Calculated properties

rhombohedral AlGa3O6 (R3), constrained to the Sc3AlO6 lattice
functional: PBEsol
electron effective mass: 0.20 electron masses